DFT results

Task: estimate the PBEsol result for Al on the Si site (Al_Si) (site 1 of 2) in GeSi3O8 (space group P2/m, No. 10) (1-in-12 replacement).
Answer: substitution energy 0.87 eV

Task: estimate the PBEsol result for Hg3Cd3S3TeSe2 (space group P31m, No. 157).
Answer: volume 27.8 Å³ per atom